r2SCAN with HSE06 band edges run on ordered Ga0.125Al0.875N (space group Cm), Ir-on-Ga substitution, ordered phase of the alloy (remark: spin-orbit coupling matters here, and is left out; less sure for a partly filled d or f shell; the host's gap may be too narrow) finished: (1+/2+) double donor level above the valence band = 1.65 eV, (1+/2+) double donor level below the conduction band = 3.58 eV, (0/1+) donor level above the valence band = 2.37 eV, donor ionization energy (0/1+) = 2.86 eV, acceptor ionization energy (1-/0) = 3.20 eV, (1-/0) acceptor level below the conduction band = 2.02 eV
r2SCAN on r2SCAN+rVV10 geometries run on bare, unpassivated (-111) surface of the monoclinic polymorph of ZrO2, surface O atom (bonded to Zr, and to C of the adsorbate; 0.5 Å above the adsorbate-free surface's top heavy atom) beside reacted CF2 (split into CF (on O and Zr) and F (on Zr)), surface coverage 0.75 nm⁻² (remark: other products may be lower) finished: atoms-in-molecules (AIM) charge on O in the ground state = -1.26 e, final-state Bader charge of O, including the core-hole charge = -0.74 e
G0W0@ωB97X-D3(BJ)//ωB97X-D3(BJ) run on gaseous Co(CO)2(NO)(CNMe), name: dicarbonyl(methyl isocyanide)(nitrosyl)cobalt (remark: not checked against measurements; spin-contaminated) finished: binding energy of occupied level 19, counted from the highest, with levels of like energy grouped = 18.7 eV, binding energy of occupied level 20, counted from the highest, with levels of like energy grouped = 18.9 eV, binding energy of occupied level 21, counted from the highest, with levels of like energy grouped = 19.0 eV, binding energy of occupied level 22, counted from the highest, with levels of like energy grouped = 20.2 eV, binding energy of occupied level 23, counted from the highest, with levels of like energy grouped = 21.7 eV, binding energy of occupied level 24, counted from the highest, with levels of like energy grouped = 25.5 eV
RPBE//r2SCAN+rVV10 run on fluorinated anatase TiO2(101), with 5.2 terminal F and 5.2 bridging F per nm², after replacing 5.2 O per nm² by 2 F each, reaction O(surface) + F2(g) → 2 F(surface) + 1/2 O2(g), 1.16 nm² cell (remark: not checked against measurements; a rebuilt layer, which a real surface needn't reach) finished: coverage-averaged reaction energy, 0 → this coverage = -4.00 eV
HSE06 on r2SCAN geometries run on amorphous In-Zn-O with In:Zn = 2:1, Zn atom (bonded to 4 O; 3.51 Å from the defect) at an O vacancy holding one H (charge -1; as H on metal; the missing O was bonded to 3 In; nearest metals In at 1.7 Å, In at 1.9 Å, In at 2.2 Å, In at 3.3 Å and In at 3.7 Å) (remark: such values missed their lab check; a learned potential made the glass; it may ionize in a larger cell; metals trap two of the electrons, and in HSE06 such forms are almost never as stable as charge +1) finished: zinc-67 quadrupolar coupling C_Q = 19.8 MHz
r²SCAN run on Ga on Al's site near the interface of Al2O3 on cation-terminated In0.5Ga0.5As(001), 6.0 Å into the amorphous Al2O3 from interface 2, the lower cation-terminated (001) face of In0.5Ga0.5As against Al2O3, at a site bonded to 5 O (remark: one site in one model; shallow levels aren't counted) finished: lowest-energy charge state over the entire In0.5Ga0.5As bandgap = 0.00 e
BEEF-vdW on rev-vdW-DF2 geometries run on bare β-Mo2N(001), ordered monolayer of the phosphonic acid C18H39O3P (R-PO(OH)2 → RPO3H* + ½ H2, R = octadecyl), 3.69 × 10¹⁴ molecules/cm², 2 per cell (remark: not checked against measurements; r2SCAN+rVV10's magnetism here may be an artefact) finished: substrate workfunction (WF) before SAM deposition = 4.06 eV
HSE run on α-quartz silicon(IV) oxide (space group P3221), Ge–Li complex (Ge_{Si}–Li_{i}), charge 0, spin 1/2, about C1 symmetry, nucleus: Si with 4 O at 1.61 to 1.63 Å, 3.3 Å from the atom with the most spin (remark: this charge is never the stable one; the isotropic part lacks core polarization) finished: smallest-magnitude principal value of the ²⁹Si hyperfine tensor = -9.79 MHz, intermediate-magnitude principal value of the ²⁹Si hyperfine tensor = -9.86 MHz, silicon-29 hyperfine interaction along the principal axis of strongest coupling = -11.7 MHz
r2SCAN on r2SCAN+rVV10 geometries run on 1 ML H(fcc)/Ru(0001), C atom (bonded to 3 H and C; one of 3 alike) of intact adsorbed (3-aminopropyl)triethoxysilane, surface coverage 0.63 nm⁻² (remark: at best metastable, as a reacted form is lower) finished: atoms-in-molecules (AIM) charge on C in the ground state = 0.00 e, final-state Bader charge of C, including the core-hole charge = -1.12 e, change in adsorbate Bader electron population from the ground state to the core-hole state (overestimates electron transfer) = 0.21, spread of the C 1s initial-state shifts across like atoms (highest minus lowest) = 0.26 eV
harmonic transition-state theory on RPBE//rev-vdW-DF2 run on reaction Rh(CH2CHCHCH2)(Cp)* → Rh(cyclo[CCHCHCHCH])(CH2CHCHCH2)* + H* on Rh(211) precovered with 7.9 O per nm², periodic surface cell of 1.78 square nanometres (remark: the surface itself rearranges; the layer rearranges into a higher form than its reference, and a lower one may exist; may be too fast, as any rise to the separated fragments isn't counted; the reactant is unbound in this method, so this means little) finished: log10(kf/s⁻¹) at 200 °C = 4.5, log10(kf/s⁻¹) at 300 °C = 6.1, log10(kf/s⁻¹) at 400 °C = 7.2
r2SCAN-D4/SMD//B3LYP-D4 run on the aqueous cleavage of the B-O bond of B(OH)2-OSi(OH)3 (a cluster model of borosilicate glass) by OH⁻, 1 further explicit water, etchant at 1 mol/L, associative path (remark: this method missed its lab check; the change with temperature is unreliable; with so few waters the barrier may be far off) finished: log10 of the per-bond transition state theory rate in s⁻¹ at 80 °C in 1 M etchant = 6.0
r²SCAN run on amorphous indium gallium zinc oxide with an atomic ratio of In:Ga:Zn = 2:3:1, Ga atom (bonded to 5 O; 3.91 Å from the defect) at interstitial H (charge -1; as H on metal; nearest metals In at 1.8 Å, Ga at 1.9 Å, In at 2.5 Å, Zn at 2.6 Å and In at 3.2 Å) (remark: such values missed their lab check; a learned potential made the glass; usually not the lowest form at this charge) finished: ⁷¹Ga quadrupolar coupling constant C_Q = -14.7 MHz, asymmetry parameter of the nuclear quadrupole interaction = 0.66